Simulation summary

PBEsol run on Cd5S4Te [I-4m2], (100) surface, 4.2 Å film finished: E_vac − E_CBM = 3.82 eV
r2SCAN+D3(BJ) run on MgCdI4 [P2/m], sheet, 1 layer finished: E_vac − E_CBM = 3.85 eV
rVV10 run on ordered W0.2Mo0.8S2 [Cm], 2D sheet, layer count 1 finished: E_vac − E_CBM = 4.41 eV
HSE06 run on Ba2H3I [P-3m1], (11-20) surface, 4.4 Å film finished: E_vac − E_CBM = 1.08 eV
LDA run on Ca2SnSe4 [Pbam], (010) surface, 17.5 Å film finished: E_vac − E_CBM = 4.95 eV
HISS run on Bi2SSeI2, Cl substituting for I (site 2 of 2) in a sheet, 1 in 12 (remark: doubtful) finished: E_vac − E_CBM = 4.47 eV
LDA run on wolframite-type gallium tantalate(001) surface, d_slab = 5.0 Å finished: E_vac − E_CBM = 4.41 eV
HISS+SOC run on ScSbSeTe2 [C2/m], 2D sheet, 2 ML finished: E_vac − E_CBM = 3.99 eV
r2SCAN run on TlAsTe2(11-20) surface [R3m], d_slab = 4.2 Å finished: E_vac − E_CBM = 3.79 eV
r2SCAN run on PbGe2F6(010) surface [C2/m], d_slab = 10.4 Å finished: E_vac − E_CBM = 2.16 eV
WC run on Ga2Ti2O7(010) surface [P2_1/c], d_slab = 4.9 Å finished: E_vac − E_CBM = 4.06 eV
r2SCAN run on Ga2SSeTe(010) surface [Cm], d_slab = 3.9 Å finished: E_vac − E_CBM = 3.37 eV